Relaxed structures from a DFT study of an O dangling bond (backed by two Hf) near the interface of amorphous HfO2 on monolayer WS2

They can include metastable forms and reference structures, such as a clean host or a free molecule. Learned potentials proposed many of the starting structures, and made any amorphous part.

A reaction's end (H10Hf46O96S32W16), relaxed in HSE06+D3(BJ):
200
Lattice="12.6808 0 0 0 10.9819 0 0 0 19.6542" pbc="T T T"
S 1.317 1.299 1.522
S 4.47 1.301 1.519
S 7.647 1.299 1.491
S 10.841 1.306 1.526
S 2.891 4.036 1.536
S 6.051 4.044 1.498
S 9.256 4.038 1.499
S 12.426 4.038 1.511
S 1.32 6.788 1.506
S 4.457 6.794 1.526
S 7.646 6.789 1.489
S 10.836 6.784 1.486
S 6.061 9.539 1.515
S 12.427 9.549 1.491
S 2.899 9.551 1.505
S 9.247 9.555 1.52
W 7.651 3.138 3.032
W 6.066 5.877 3.048
W 9.237 5.878 3.033
W 1.319 8.62 3.05
W 7.647 8.613 3.043
W 10.846 8.616 3.033
W 2.894 0.385 3.077
W 6.065 0.385 3.058
W 9.235 0.399 3.052
W 12.419 0.377 3.07
W 1.314 3.123 3.085
W 4.485 3.129 3.072
W 10.834 3.141 3.066
W 2.894 5.872 3.073
W 12.416 5.875 3.051
W 4.475 8.621 3.058
S 1.304 1.287 4.627
S 4.488 1.297 4.624
S 7.652 1.322 4.589
S 10.812 1.303 4.611
S 2.907 4.046 4.632
S 6.081 4.052 4.6
S 9.23 4.058 4.595
S 12.411 4.064 4.617
S 1.312 6.794 4.613
S 4.49 6.79 4.611
S 7.656 6.79 4.591
S 10.815 6.789 4.58
S 2.895 9.526 4.616
S 6.064 9.517 4.593
S 9.246 9.518 4.565
S 12.419 9.517 4.593
H 9.219 10.064 6.713
H 6.393 10.942 6.713
H 7.113 10.844 6.917
H 11.255 7.462 6.97
O 2.458 2.075 7.241
H 9.004 3.429 7.162
O 11.87 10.688 7.274
O 12.034 2.604 7.351
O 12.123 7.551 7.37
O 9.156 10.771 7.361
H 6.281 5.475 7.464
Hf 10.704 1.228 7.576
O 1.577 4.808 7.636
O 6.714 6.335 7.578
O 3.613 6.665 7.671
O 5.307 3.933 7.824
O 4.284 9.854 7.843
O 8.934 2.836 7.923
O 1.884 9.821 7.981
Hf 3.575 4.775 8.316
Hf 3.065 0.577 8.355
O 5.106 1.165 8.357
Hf 1.019 2.901 8.351
O 10.986 5.045 8.363
Hf 12.634 9.324 8.421
O 7.548 9.007 8.548
Hf 0.083 5.865 8.591
Hf 6.552 2.64 8.705
Hf 3.229 8.276 8.651
Hf 5.956 10.261 8.864
O 1.268 7.565 9.08
O 7.484 0.72 9.271
O 1.036 1.167 9.326
Hf 7.183 7.081 9.29
O 10.688 8.869 9.431
Hf 9.087 10.082 9.446
O 10.451 0.749 9.469
O 9.084 6.461 9.471
O 2.943 3.249 9.61
O 7.47 4.416 9.595
Hf 9.599 4.438 9.635
O 5.274 8.125 9.59
O 0.539 4.298 9.901
O 3.708 5.568 10.206
O 3.142 0.213 10.358
O 0.423 9.752 10.374
O 12.192 6.583 10.481
O 5.94 2.582 10.573
O 11.095 3.225 10.611
O 3.04 8.323 10.771
O 5.777 10.609 10.807
O 8.453 8.572 10.898
Hf 10.209 7.379 10.97
O 8.543 2.68 11.059
O 6.473 6.253 11.11
Hf 1.163 0.562 11.216
Hf 0.866 7.995 11.2
Hf 4.601 7.021 11.316
O 8.865 10.962 11.345
Hf 10.295 1.603 11.354
O 10.255 5.373 11.402
Hf 7.093 1.099 11.46
Hf 2.965 4.012 11.492
Hf 6.847 4.196 11.598
Hf 12.197 4.703 11.658
Hf 4.034 10.236 11.89
O 1.518 5.42 11.995
O 1.8 2.33 12.128
O 12.037 0.804 12.226
O 11.633 8.298 12.154
O 4.897 4.264 12.334
O 5.208 8.634 12.517
O 2.063 10.264 12.51
Hf 8.273 9.333 12.802
O 9.286 7.431 13.028
O 4.547 0.675 13.079
O 6.868 2.464 13.081
O 8.198 4.716 13.073
O 1.52 7.905 13.05
O 3.768 6.569 13.16
O 7.132 10.904 13.207
O 9.815 1.732 13.333
O 12.315 3.615 13.394
O 9.965 9.867 13.556
O 2.8 4.053 13.719
O 12.201 6.185 13.679
Hf 1.799 6.099 14.007
Hf 11.067 7.978 14.086
Hf 11.194 0.399 14.164
Hf 1.337 2.631 14.17
O 6.037 5.992 14.227
Hf 8.55 3.057 14.317
Hf 8.07 6.326 14.434
Hf 5.029 7.775 14.359
O 7.192 8.352 14.421
Hf 1.617 9.477 14.405
Hf 5.912 0.936 14.476
Hf 4.655 4.506 14.477
O 12.265 9.623 14.565
O 1.715 0.571 14.695
O 3.57 9.132 14.862
O 4.806 2.542 15.175
Hf 11.583 4.818 15.198
O 10.016 6.214 15.166
O 0.958 4.591 15.347
O 12.456 1.797 15.376
O 1.369 7.565 15.395
O 10.202 3.313 15.486
O 7.831 4.574 15.547
O 3.456 5.873 15.496
O 7.537 1.832 15.572
O 5.72 10.342 15.694
O 10.202 0.576 15.838
O 9.97 8.742 15.903
O 2.279 2.622 16.137
O 5.252 7.846 16.388
O 12.005 6.565 16.456
O 7.862 6.98 16.509
O 5.302 4.55 16.631
Hf 7.077 8.941 16.609
Hf 1.298 0.753 16.74
O 1.661 9.702 16.666
Hf 3.904 9.541 16.871
Hf 11.239 2.122 17.062
Hf 4.247 2.488 17.131
Hf 10.196 7.148 17.141
O 11.848 4.112 17.183
O 8.093 10.557 17.189
O 3.352 0.566 17.329
Hf 1.242 4.014 17.316
Hf 0.848 7.755 17.267
O 12.084 0.163 17.44
Hf 7.218 5.111 17.36
Hf 10.277 10.217 17.371
Hf 7.76 1.592 17.538
Hf 3.818 6.019 17.47
O 3.077 7.944 17.828
O 1.653 5.952 17.872
O 5.814 1.603 17.955
O 0.568 2.245 18.037
O 11.636 8.49 17.96
O 3.265 4.031 18.072
O 9.756 1.315 18.215
O 7.829 3.474 18.173
O 5.657 9.496 18.163
O 9.187 5.691 18.253
O 8.999 8.551 18.28
O 5.686 6.131 18.54
H 5.836 10.378 18.513
H 9.558 4.902 18.653
H 5.849 6.923 19.056
H 8.902 8.446 19.227
